Calculated properties

transition-state theory on r2SCAN+rVV10 (no better than guessing on published processes) predicts that the initial uptake of bis(cyclopentadienyl)dihydridomolybdenum with no inhibitor on clean W(110) vs. a-Si3N4 bearing 4.3 NH2/nm² and 4.3 NH/nm² (p_precursor = 10 Pa) (remark: this method missed its lab check on sticking probabilities; first steps on ideal surfaces, not a film's selectivity; one patch of a glass that a learned potential made; the slab has a lower form; this approach missed its lab check on selectivity; uptake on W(110) may be too high) has a log10 of the W(110)/Si3N4 uptake rate ratio at 150 °C of 21.8, a log10 of the W(110)/Si3N4 uptake rate ratio at 250 °C of 18.7 and a log10 of the W(110)/Si3N4 uptake rate ratio at 350 °C of 16.6.